* MnCo5Ga2 in I4/mmm, (100) surface, 4.0 Å film: DFT (PBEsol) mean nearest-neighbour distance 2.349 Å, extent of the slab's atomic coordinates along the surface normal 2.720 Å, minimum interatomic distance 2.260 Å
* InAl2P2As in P63mc: DFT (LDA) computed Eg^dir 0.957 eV
* ordered Mg0.25Cd0.5Zn0.25Te0.5S0.5 in Cmm2: DFT (r2SCAN) (remark: doubtful) reciprocal of the direction-averaged inverse hole effective mass 0.331 m_e
* TiNb3Ga2 in Cmmm, (100) surface, 10.7 Å film: hybrid DFT (HSE06) density of states N(E) averaged over approximately EF ± 0.2 eV 0.644 states/eV per atom
* vanadium cadmium iodide (VCdI4), two-dimensional crystal: WC largest on-site spin moment 2.977 Bohr magnetons
* lead cadmium tin sulfide (Pb2CdSn3S6) in P-1, neutral tin self-interstitial, vs. pure elements, 36 atoms/cell: rVV10 (remark: doubtful: it includes the strain energy of another functional's geometry) formation energy E_f 3.91 eV
* yttrium manganese silicide (YMn4Si2) in Cmmm: DFT (r2SCAN) lattice parameter a 3.863 Å, cell length b 12.91 Å, c-axis lattice parameter 3.840 Å
* monoclinic indium orthovanadate in C2/m, indium-site mercury (site 1 of 2), 1 out of 4: DSH computed largest eigenvalue gap in the neighborhood of the Fermi level 3.421 eV, M_tot per cell 1 Bohr magnetons, largest on-site spin moment 0.455 Bohr magnetons
* AlGeO3 in P-31m, (11-20) surface plane, film 4.8 angstroms in thickness: DFT (PBEsol) ionization energy 7.41 eV
* NaLaNiWO6 in P21/m, Pb substituting for Na, 1 in 4: PBEsol+DMFT largest paramagnetic-state d-shell local moment at long times 1.861 Bohr magnetons, instantaneous d-shell moment (maximum over sites) 1.908 Bohr magnetons
* LiBa2ReN4 in P21/m, Tc substituting for Re, 1 in 4: CAM-B3LYP computed largest eigenvalue gap in the neighborhood of the Fermi level 5.630 eV, computed ε(lowest unoccupied) − ε(highest occupied) 5.630 eV
* LiLa2NbO6 in P21/c: DFT (PBEsol) G_Hill 55.17 GPa, Hill Young's modulus EH 140.4 GPa, polycrystalline Poisson's ratio ν (Hill average) 0.273, speed of sound (longitudinal, polycrystalline) 5.331 km/s, speed of sound (shear waves, polycrystal) 2.980 km/s
* Sr3Ni in P6322: vdW-DF3-opt1 computed band gap 0.00 eV
* In2Sb4Se4Te5 in Cm, two-dimensional crystal, 1L nanosheet: r²SCAN+D3(BJ)-ATM electron affinity (EA) 4.74 eV
* Na2LaYTeS3 in Pm: DFT (PBEsol) speed of sound (shear waves, polycrystal) 2.397 km/s, Debye temperature (elastic) 268.7 K
* lanthanum silver nickel arsenide (La2AgNi3As4) in P-4m2: DFT (r2SCAN) volume 18.1 Å^3/atom